According to PBEsol ΔSCF on r2SCAN+rVV10 geometries, a surface Rh atom (bonded to 9 Rh, and to C of the adsorbate; 0.1 Å above the adsorbate-free surface's top heavy atom) beside reacted RuCp2 (split into C5H5Ru (on Rh) and C5H5 (on Rh)) on clean Rh(111) surface (coverage 1.01 per nm²) (remark: its lab check passed, but had no case like this; other products may be lower) has a Rh 3d5/2 core-level binding energy (CLBE, Fermi-level reference, aligned to one measured peak) of 307.03 eV and a binding energy offset of the rhodium 3d5/2 photoemission peak from the substrate's own peak of -0.19 eV.